First-principles data

wurtzite MgTe [P63mc]
functional: DFT (PBEsol)
cell parameter a: 4.562 Å
lattice parameter c: 7.414 Å
theoretical density: 3.775 g/cm^3
avg. NN distance r_NN: 2.788 Å
mean bond length at the Te site for 4-fold coordination: 2.789 Å
experiment: a = 4.54, c = 7.39 Å (wurtzite, 298 K), density 3.86 g/cm³ (wurtzite, calculated density)

Ca2 Mg1 Pb2 Sr1 [#31]
functional: DFT (PBE)
calculated band gap: 0.00 eV

Sn2SiGe3 [Cm], (010) surface, 4.3 Å film, hydrogen-capped
functional: DFT (PBEsol)
calculated lowest direct band-gap energy E_dir: 1.907 eV

aluminum tantalate [#12], (001) surface plane, 6.2 Å thick film
functional: DFT (r2SCAN)
conduction band minimum below the vacuum level: 2.35 eV

O3 Sc1 Y1 [#12], (100) surface plane, 5.8 Å thick film
functional: RPBE
conduction band minimum below the vacuum level: 1.85 eV

zincblende gallium antimonide, (110) surface plane, 4.3 Å thick film
functional: DFT (r2SCAN)
conduction band minimum below the vacuum level: 3.86 eV
experiment: electron affinity 4.06 eV (single crystal, (110) face, photoelectric threshold minus gap)

C1 Cr1 N2 Nb2 [#71], (001) surface plane, 18.4 Å thick film
functional: DFT (PBEsol)
magnetic moment: 0.37 Bohr magnetons per atom

ordered Ta0.25Nb0.75N [#187], (11-20) surface plane, 7.4 Å thick film
functional: DFT (PBEsol)
surface energy: 2.92 J/m^2

NaSnN [P63mc], (11-20) surface, 5.0 Å film
functional: HSE06@PBE
IP: 3.38 eV

NiAl2 [Immm], (001) surface, 4.0 Å film
functional: DFT (LDA)
density of states N(E) averaged over approximately E_F ± 0.2 eV: 0.754 states/eV per atom

ordered Ge0.0625Si0.9375 [#38], neutral point defect v_Si (site 6 of 8), in the silicon-rich limit, using a cell of 32 atoms
functional: DFT (r2SCAN)
defect formation energy: 3.80 eV

fluorite-type CoSi2 [Fm-3m], (111) surface, 9.3 Å film
functional: DFT (PBE)
workfunction: 5.18 eV
experiment: CoSi2 (Fm-3m): work function 4.4 eV (approximate mid-value of reported values)